compound	space group	case	functional	calculated Eg [eV]
BaSr8Ca4	I4/m	(100) surface, 14.8 Å film	HSE06 hybrid DFT	0.00